DFT results

When La2BiV3O12 (C2/c) is calculated with r2SCAN, the volume is 13.2 Å³ per atom.

We ran r2SCAN on cubic Pd3USe4 (No. 223) and found that its net moment is 0.32 μB per atom.

We ran r2SCAN on YAgO2 (I41/amd) and found that its density is 6.62 g/cm³, its energy above competing phases is 88 meV/atom and its cohesive energy is 5.56 eV/atom.

We ran rev-vdW-DF2 on hexagonal Ti2Te3 (No. 194) and found that its volume is 24.8 Å³ per atom.

When BiCdO2F (Pnma) is calculated with r2SCAN+rVV10, the bulk modulus is 46 GPa.

When Ag2Ge2Sb2Se5S (Pc) is calculated with r2SCAN, the net moment is 0.00 μB per atom.

We ran r2SCAN on rhombohedral LaAgO3 (No. 167) and found that its density is 7.26 g/cm³, its energy above competing phases is 122 meV/atom, its cohesive energy is 4.93 eV/atom and its states at Fermi level is 0.15 per eV per atom.

We ran r2SCAN on trigonal Ba5C24F8 (No. 147) and found that its width of the hyperbolic range of photon energy is 0.42 eV, its chroma C* is 7, its lightness L* is 38, its redness a* is 2, its yellowness b* is -7 and its least plasma energy over polarisations is 0.00 eV.

We ran r2SCAN on cubic TiNb2Mo (No. 216) and found that its bulk modulus is 177 GPa.

When Lu2SbTe (R-3m) is calculated with r2SCAN+rVV10, the energy of formation is -1.30 eV per atom.

When monoclinic Ga2Al3O8 (No. 12) is calculated with r2SCAN, the volume is 9.7 Å³ per atom.

When trigonal Mn6Sb2S9 (No. 162) is calculated with r2SCAN+rVV10, the lowest optical vibration is 48 cm⁻¹.

We ran HSE06 on trigonal Be2Ga4Sn2SiO14 (No. 144) and found that its volume is 9.6 Å³ per atom.

When Li2FeInO4 (I-4m2) is calculated with r2SCAN+U, the theoretical least direct gap is 2.81 eV.

We ran r2SCAN on cubic MnCu3 (No. 221) and found that its largest atomic moment is 3.94 μB, its magnetisation is 0.00 T, its size of the spin polarisation at Fermi level is 0.00 % and its lead of parallel spins over the best other order is -58 meV per magnetic atom.

When BiAsO3 (P213) is calculated with HSE06, the energy of formation is -1.19 eV per atom.